DFT results

| formula | system | functional | remark | highest O K-edge XAS centroid among 15 sites (528–548 eV window, 1 eV broadening, aligned to the experimental peak of ZnO) [eV] | 1σ spread of the O K-edge absorption centroid over 15 sites [eV] | O K-edge onset shift relative to the same atom without the defect, averaged over 15 sites [eV] | shift in the O K-edge onset energy relative to the same atom in the defect-free structure, lowest value among 15 sites [eV] | displacement of the oxygen K-edge absorption threshold energy from the same atom's defect-free value, maximum over 15 sites [eV] | 1σ width of the distribution of O K-edge absorption onset shifts over 15 sites [eV] |
|---|---|---|---|---|---|---|---|---|---|
| InGaZnO4 quenched into the amorphous state at 3 K ps⁻¹ | hydroxyl's O at interstitial H (charge +1) | LAK with a full core hole on r2SCAN geometries | such values missed their lab check; a learned potential made the glass; most sites include a lasting rearrangement of the glass | 539.67 | 0.25 | 1.88 | 1.41 | 2.48 | 0.32 |